Calculations on Sn6YLa in Fm-3m, no. 225 with GGA-PBEsol yield a bulk modulus of 64 GPa.

With PET-OMAD-S (machine-learned potential), we obtain for L12 Pt3Cu a bulk modulus of 236 GPa.

Calculations on TaHfB4 in Pmmm, no. 47 with GGA-PBEsol yield a bulk modulus of 293 GPa.

Calculations on Pd2BaP2 in I4/mmm, no. 139 with PET-OMAD-S (machine-learned potential) yield a bulk modulus of 105 GPa.

Calculations on TiTaCu2 in Fm-3m with GGA-PBEsol yield a bulk modulus of 176 GPa.

With PET-OMAD-S (machine-learned potential), we obtain for ZnMgO2 in P4/mmm, no. 123 a bulk modulus of 176 GPa.

Calculations on CdTl2Ca3 in P-3m1, no. 164 with PET-OMAD-S (machine-learned potential) yield a bulk modulus of 35 GPa.

With PET-OMAD-S (machine-learned potential), we obtain for ReW in Pm-3m, no. 221 a bulk modulus of 329 GPa.

Calculations on GaBAs2 in R3m, no. 160 (biaxially strained by +1.6% in the (0001) plane) with GGA-PBEsol yield a bulk modulus of 83 GPa.

Calculations on CaZn5 in P6/mmm with PET-OMAD-S (machine-learned potential) yield a bulk modulus of 70 GPa.

Calculations on HgSr2N2 in I4/mmm, no. 139 with GGA-PBEsol yield a bulk modulus of 69 GPa.

With PET-OMat-S (machine-learned potential), we obtain for Ga2InP2As in P3m1, no. 156 a bulk modulus of 63 GPa.